DFT results

MgRh4CoGa2 (P4/mmm, No. 123), strained +1.2% in shear between [001] and [110]; PBEsol+DMFT; calculated band gap: 0.0 eV
Mn3Ga4 (Immm, No. 71); mBEEF; calculated band gap: 0.0 eV
Ba2SrP2O8 (R-3m, No. 166); GW (G₀W₀@r²SCAN); calculated band gap: 8.0 eV
ZnSnSSe (P63mc, No. 186); MS0; calculated band gap: 1.0 eV